Computed values

With DFT (r2SCAN), we obtain for RuNi$_3$Al$_4$ [Im-3m, cubic] a volume of 12.2 Å³ per atom.